First-principles data

- wurtzite GaN (space group P63mc), F on N's site next to a vacancy of Ga, charge 0, spin 1/2, about C1 symmetry, nucleus: Ga with 4 N at 1.92 to 1.96 Å, 1.92 Å from the atom with the most spin: DFT-HSE06 (remark: the isotropic part lacks core polarization) ⁶⁹Ga isotropic hyperfine coupling -99.7 MHz, ⁶⁹Ga anisotropic hyperfine parameter b (A∥ = a + 2b) 0.95 MHz